DFT results

[r²SCAN] Nb2Ru3Ta (Pmma): net magnetization = 0.00 μB per atom